DFT results

* CH₃NHCH₂(ads) → CH₃NHCH(ads) + H(ads) on Si-terminated RhSi(011) (MnP type, axes b < a < c): harmonic transition-state theory on r²SCAN+rVV10//rev-vdW-DF2 (remark: the same calculation in rev-vdW-DF2 missed its lab check on barriers) decadic logarithm of the forward rate coefficient in s⁻¹ at 200 °C 6.7, decadic logarithm of the forward rate coefficient in s⁻¹ at 300 °C 8.0, decadic logarithm of the forward rate coefficient in s⁻¹ at 400 °C 8.9, log10 of the backward rate constant in site⁻¹ s⁻¹ at 300 °C and unit coverages 9.3
* HBr adsorbed on bare C54-TiSi2(001), coverage 0.64 per nm², intact: r²SCAN+rVV10 (remark: not checked against measurements; the thin slab distorts; the surface is metastable, as it has a lower form; at best metastable, as a reacted form is lower in r2SCAN+rVV10) energy of adsorption, negative when adsorption is favorable -0.59 eV
* W_In near the a-HfO₂/a-In₃GaZn₂O₈ interface, a-In₃GaZn₂O₈ side of interface 1, d = 3.0 Å: HISS (remark: one site in one model; the glass itself may hold the carrier; the same calculation in HSE06 missed its lab check) (+3/+2) charge transition level above the a-In₃GaZn₂O₈ VBM 2.27 eV
* aqueous Si–N hydrolysis of the Si(NH₂)₂F-NHSiH₃ cluster model of SiN_x with water as the attacking species, 1 further explicit water, in pure water, associative path: LC-ωPBE-D3(BJ)/SMD//B3LYP-D4 (remark: this method missed its lab check; the change with temperature is unreliable; ωB97M-V's Si-N barriers are far below those from measured etch rates) log10 of the Eyring rate constant per bond (s⁻¹) in pure water at 80 °C 1.3, log10 of the Eyring rate constant per bond (s⁻¹) in pure water at 160 °C 1.9